## H-transfer step from adsorbed CH2CH2OH to the Ru(0001) surface, CH2CH2OH* → CH2CHOH* + H*
optB88-vdW//rev-vdW-DF2 results
remark: the same calculation in rev-vdW-DF2 missed its lab check
activation barrier from the adsorbed reactant: 0.57 eV

## elementary step BH2OH* + * → BH2* + OH* on Mo(111)
rev-vdW-DF2 results
remark: this method missed its lab check
activation barrier from the adsorbed reactant: 0.34 eV
energy of the transition state relative to the gas-phase reactant: -1.57 eV

## elementary step CF3C(O)CC(CF3)O* + * → CC(CF3)O* + CF3CO* on Rh(111)
optB88-vdW//rev-vdW-DF2 results
remark: the same calculation in rev-vdW-DF2 missed its lab check
activation barrier from the adsorbed reactant: 0.74 eV